r²SCAN+rVV10 and r²SCAN gives monoclinic Ag$_{2}$In$_{2}$Se$_{6}$Si (space group Cc) (remark: signs depend on the cell's orientation) a piezoelectric stress constant (e$_{11}$) of 0.04 C/m2, a piezoelectric stress constant (e$_{12}$) of -0.05 C/m2, a piezoelectric stress constant (e$_{13}$) of -0.14 C/m2, a piezoelectric stress constant (e$_{15}$) of 0.00 C/m2, a piezoelectric stress constant (e$_{24}$) of 0.11 C/m2 and a piezoelectric stress constant (e$_{26}$) of -0.12 C/m2.
r²SCAN+rVV10 and r²SCAN predicts that monoclinic AlLaTe$_{2}$ (space group Pm) (remark: signs depend on the cell's orientation) has a piezoelectric stress constant (e$_{31}$) of -0.12 C/m2, a piezoelectric stress constant (e$_{32}$) of -0.16 C/m2, a piezoelectric stress constant (e$_{33}$) of 0.50 C/m2 and a piezoelectric stress constant (e$_{35}$) of -0.08 C/m2.
r²SCAN+rVV10 and r²SCAN predicts that chalcopyrite MgSnAs2 (space group I-42d) (remark: signs depend on the cell's orientation) has a piezoelectric stress constant (e$_{14}$) of 0.09 C/m2 and a piezoelectric stress constant (e$_{36}$) of 0.05 C/m2.
r2SCAN meta-GGA predicts that hexagonal LiMo$_{2}$O$_{8}$Tl$_{3}$ (space group P6$_{3}$mc) (remark: signs depend on the cell's orientation) has a piezoelectric stress constant (e$_{15}$) of -0.22 C/m2, a piezoelectric stress constant (e$_{31}$) of 0.31 C/m2 and a piezoelectric stress constant (e$_{33}$) of -0.96 C/m2.
r2SCAN meta-GGA gives βII-Li$_{2}$O$_{4}$SiZn (remark: signs depend on the cell's orientation) a piezoelectric stress constant (e$_{15}$) of 0.31 C/m2, a piezoelectric stress constant (e$_{24}$) of 0.29 C/m2, a piezoelectric stress constant (e$_{31}$) of 0.46 C/m2, a piezoelectric stress constant (e$_{32}$) of 0.46 C/m2 and a piezoelectric stress constant (e$_{33}$) of -0.84 C/m2.
r2SCAN meta-GGA predicts that monoclinic O$_{12}$Te$_{3}$W (space group P2) (remark: signs depend on the cell's orientation) has a piezoelectric stress constant (e$_{34}$) of -0.11 C/m2 and a piezoelectric stress constant (e$_{36}$) of 0.07 C/m2.
r2SCAN meta-GGA predicts that YSnF7 (space group P21) (remark: signs depend on the cell's orientation) has a piezoelectric stress constant (e$_{14}$) of 0.05 C/m2, a piezoelectric stress constant (e$_{16}$) of -0.18 C/m2, a piezoelectric stress constant (e$_{21}$) of -0.32 C/m2, a piezoelectric stress constant (e$_{22}$) of -0.31 C/m2, a piezoelectric stress constant (e$_{23}$) of -0.07 C/m2 and a piezoelectric stress constant (e$_{25}$) of 0.01 C/m2.
r2SCAN meta-GGA gives orthorhombic BiCuPtS$_{3}$ (space group P2$_{1}$2$_{1}$2$_{1}$) (remark: signs depend on the cell's orientation) a piezoelectric stress constant (e$_{14}$) of -0.19 C/m2, a piezoelectric stress constant (e$_{25}$) of 0.11 C/m2 and a piezoelectric stress constant (e$_{36}$) of 0.07 C/m2.
r2SCAN meta-GGA gives PrBS3 (space group Pna21) (remark: signs depend on the cell's orientation) a piezoelectric stress constant (e$_{15}$) of -0.35 C/m2, a piezoelectric stress constant (e$_{24}$) of -0.08 C/m2, a piezoelectric stress constant (e$_{31}$) of -0.21 C/m2, a piezoelectric stress constant (e$_{32}$) of -0.16 C/m2 and a piezoelectric stress constant (e$_{33}$) of 0.05 C/m2.
r2SCAN meta-GGA gives Li10B14O25Cl2 (space group F23) (remark: signs depend on the cell's orientation) a piezoelectric stress constant (e$_{14}$) of 0.12 C/m2.
r²SCAN+rVV10 and r²SCAN predicts that tetragonal Cd$_{4}$SSe$_{2}$Te (space group I$\bar{4}$2m) (remark: signs depend on the cell's orientation) has a piezoelectric stress constant (e$_{14}$) of 0.21 C/m2 and a piezoelectric stress constant (e$_{36}$) of 0.19 C/m2.
r2SCAN meta-GGA predicts that Ca5Zr3F22 (space group P21212) (remark: signs depend on the cell's orientation) has a piezoelectric stress constant (e$_{14}$) of -0.04 C/m2, a piezoelectric stress constant (e$_{25}$) of 0.12 C/m2 and a piezoelectric stress constant (e$_{36}$) of 0.02 C/m2.
r²SCAN+U and HSE06 gives FeAlTiO5 (space group Cmc21) (remark: signs depend on the cell's orientation) a piezoelectric stress constant (e$_{15}$) of -0.06 C/m2, a piezoelectric stress constant (e$_{24}$) of 0.27 C/m2, a piezoelectric stress constant (e$_{31}$) of 0.20 C/m2, a piezoelectric stress constant (e$_{32}$) of -0.20 C/m2 and a piezoelectric stress constant (e$_{33}$) of 0.05 C/m2.
r²SCAN+rVV10 and r²SCAN gives Sb2Te2Se (space group R3m) (remark: signs depend on the cell's orientation) a piezoelectric stress constant (e$_{15}$) of -0.43 C/m2, a piezoelectric stress constant (e$_{22}$) of 1.83 C/m2, a piezoelectric stress constant (e$_{31}$) of -0.20 C/m2 and a piezoelectric stress constant (e$_{33}$) of -0.74 C/m2.
r²SCAN+rVV10 and r²SCAN gives TeSe2 (space group C2) (remark: signs depend on the cell's orientation) a piezoelectric stress constant (e$_{14}$) of 0.02 C/m2, a piezoelectric stress constant (e$_{16}$) of 0.52 C/m2, a piezoelectric stress constant (e$_{21}$) of 0.42 C/m2, a piezoelectric stress constant (e$_{22}$) of -1.63 C/m2, a piezoelectric stress constant (e$_{23}$) of -0.37 C/m2 and a piezoelectric stress constant (e$_{25}$) of 0.34 C/m2.
r²SCAN+rVV10 and r²SCAN predicts that monoclinic Ag$_{2}$BaGeS$_{2}$Se$_{2}$ (space group C2) (remark: signs depend on the cell's orientation) has a piezoelectric stress constant (e$_{34}$) of 0.02 C/m2 and a piezoelectric stress constant (e$_{36}$) of -0.04 C/m2.